Simulation summary

Q: What does r2SCAN+rVV10 give for triclinic C18H14BrNO2 in P-1?
A: The DOS effective mass m_d* of the conduction band is 6.9 m_0, the effective conduction band density of states (300 K) is 4.5e+20 per cm³, the energy separation between the two lowest conduction bands is 0.12 eV, the effective mass of holes is 10 m_0, the m_h* (DOS) is 8.2 m_0 and the VB effective density of states at room temperature is 5.9e+20 per cm³.

Q: What does r²SCAN give for Y3Zr2TaN6 in C2/m?
A: The nearest-neighbour Ta–N distance is 2.23 Å, the nearest-neighbour Zr–N distance is 2.28 Å and the nearest-neighbour Y–N distance is 2.40 Å.

Task: estimate the r²SCAN result for orthorhombic Na3CmO4 in Fmmm.
Answer: atomic volume 13.1 Å3/atom

Task: estimate the r²SCAN result for trigonal Sc2O2S in P-3m1.
Answer: theoretical smallest direct band-gap energy E_g,dir 3.29 eV

Q: What does r²SCAN give for monoclinic Hg4AgF10 in C2/m?
A: The atomic volume is 14.1 Å3/atom.

Task: estimate the r²SCAN result for orthorhombic SnRuPr in Pnma.
Answer: average interband dielectric loss factor ε″ over the 800–2500 nm band 27

Task: estimate the r²SCAN result for orthorhombic AuCuPdMg in Pmmm.
Answer: nearest-neighbour Cu–Au distance 2.71 Å and nearest-neighbour Mg–Pd distance 2.71 Å

Q: What does r2SCAN+rVV10 shifted to the HSE06 gap give for triclinic C8H6BrN in P-1?
A: The absorption threshold for vertical transitions at α = 1 μm⁻¹ is 4.53 eV, the theoretical absorption threshold measured from the band-gap energy is 0.12 eV, the absorption threshold for vertical transitions at α = 10 μm⁻¹ is 4.56 eV, the α at 589 nm (direct transitions only) is 0.00 per μm and the ideal solar cell efficiency for a 0.5 μm thick absorber with direct absorption only is 0.0 %.

Q: What does r²SCAN give for monoclinic In6IrRh5 in P2/m?
A: The average interband dielectric loss factor ε″ over the 800–2500 nm band is 19.

Q: What does r²SCAN give for rhombohedral SnHf2N in R3m?
A: The L* (CIELAB colour) is 77, the CIELAB a* (+ red, − green) is 1, the CIELAB b* is 2 and the CIELAB chroma C* is 3.

Task: estimate the r2SCAN+rVV10 shifted to the HSE06 gap result for monoclinic KAsBr3 in C2/m.
Answer: static index of refraction (electronic only) 1.86, high-frequency dielectric constant 3.46, 589 nm refractive index 1.93, long-wavelength Δn 0.188, Δn at 589 nm 0.221 and Abbe value 15

Task: estimate the r²SCAN result for rhombohedral Pt6PdCa3B2 in R-3m.
Answer: theoretical E_g (with SOC) 0.00 eV